r²SCAN run on KLaHfO₄ [#129] finished: enthalpy of formation = -3.34 eV/atom
r²SCAN run on CaZnSi3O8 [P-1] finished: optical dielectric constant calculated with r2SCAN = 2.63